Calculated properties

According to HSEsol, V3Te (Pm-3n) has a computed E_gap of 0.0 eV. According to r2SCAN, Pb substituting for As in La4BiAs2 (P21/m) (1 in 8) has an electronic density of states near the Fermi level (within about 0.4 eV) of 0.741 states/eV per atom. According to HSE06, the neutral Ba self-interstitial (Ba_i) in Ba2CuGa7 (P4mm, No. 99) (calculated in a cell of 30 atoms) has an electronic density of states near the Fermi level (within about 0.4 eV) of 0.278 states/eV per atom. At the LDA level, In3B3P5As (P3m1) shows an electronic density of states near the Fermi level (within about 0.4 eV) of 0.136 states/eV per atom. At the PBEsol level, a 2D form of CrOCl shows a computed widest band gap in the vicinity of the Fermi level of 0.628 eV and a computed E_gap (HOMO-LUMO) of 0.628 eV. At the PBEsol level, Mn4FeNi3Ge4 (Imm2) shows a computed E_gap of 0.0 eV. At the HSE12s level, Co5Rh2Ni (Cm, No. 8) (remark: doubtful: the run may have ended in a false, metastable or unconverged electronic or spin state) shows an electronic density of states near the Fermi level (within about 0.4 eV) of 0.367 states/eV per atom, a near-EF spin polarization of -29.93 % and a max. atomic spin moment ms of 2.408 μ_B. According to PBEsol, ordered Hf0.5Ti0.5Te2 (Imma, No. 74) has a Debye characteristic temperature from elastic data of 170.9 K.